Calculations on the (001) surface of MgFe2O4 (Imma) (ending in half a plane of Fe2O4 over Fe) with r²SCAN+U yield a specific surface energy of 1.39 J m-2.
Calculations on the (10-10) surface of NiAs-type AlP (P63/mmc) (ending in half a plane of Al over P) with DFT-r2SCAN yield a specific surface energy of 1.09 J m-2.